| Crystal | System | Functional | Calculated E_gap [eV] | expt. |
|---|---|---|---|---|
| palmierite-type Sr₃V₂O₈ | +2% biaxial strain in the (10-10) plane | DD-PBE0 | 6.20 | unstrained Sr3V2O8 (rhombohedral, R-3m): optical gap 3.85 eV (fundamental absorption boundary, optical absorption) |